| formula | space group | system | functional | remark | result |
|---|---|---|---|---|---|
| RuFeTiSi | F-43m | (3 3 1)-oriented surface, without spin polarization | r2SCAN | may be polar | surface formation energy 3.1 J/m^2 |
| α-BiB3O6 | C2 | - | an optimally tuned hybrid (PBE-based) | - | tuned fraction of short-range exact exchange 28.7 %; mean-square spread of the Wannier orbital chosen for optimal tuning 0.91 Å² |